Calculated properties

GaN, Fe-vacancy pair (Fe_{Ga}–Vac_{Ga}), charge -2, spin 3, about C1 symmetry, nucleus: Ga with 4 N at 1.92 to 1.96 Å, 5.54 Å from the atom with the most spin
functional: DD-PBE0 on HSE06 geometries
remark: the isotropic part lacks core polarization
⁶⁹Ga isotropic hyperfine coupling: -16.5 MHz
b(⁶⁹Ga) (axial hf term, A∥ = a + 2b): -0.15 MHz